Simulation summary

At the PBE level, ordered SrHf0.5Ti0.5O3 [Pmm2, #25] (remark: doubtful) shows a directional harmonic mean hole mass ⟨1/m_h*⟩⁻¹ of 1.391 m0.